Simulation summary

* LaY [R-3m]: r2SCAN μ_0M_s 0.00 T, abs(P(EF)) 0.0 %
* Ir3ThB2 [No. 191]: r2SCAN+rVV10 μ_0M_s 0.03 T, abs(P(EF)) 10 %, energy by which FM order is favored over the best competing order 5 meV per magnetic atom
* PdMnAs [No. 189]: r2SCAN (remark: the magnetic order is undecided) μ_0M_s 0.98 T, abs(P(EF)) 75 %, energy by which FM order is favored over the best competing order 4 meV per magnetic atom
* AlYTe [No. 129]: r2SCAN+rVV10 μ_0M_s 0.00 T, abs(P(EF)) 0.0 %
* ReCa2H6 [No. 225]: r2SCAN μ_0M_s 0.00 T, abs(P(EF)) 0.0 %, energy by which FM order is favored over the best competing order -7 meV per magnetic atom
* LiCu5BeBF16 [No. 1]: r2SCAN+rVV10 (remark: the magnetic order is undecided) μ_0M_s 0.05 T, energy by which FM order is favored over the best competing order -9 meV per magnetic atom
* SnCoSc [No. 62]: r2SCAN μ_0M_s 0.00 T, abs(P(EF)) 0.0 %, energy by which FM order is favored over the best competing order -63.8 meV per magnetic atom
* Ni2K3P2 [No. 12]: r2SCAN+rVV10 μ_0M_s 0.00 T, abs(P(EF)) 0.0 %, energy by which FM order is favored over the best competing order -10 meV per magnetic atom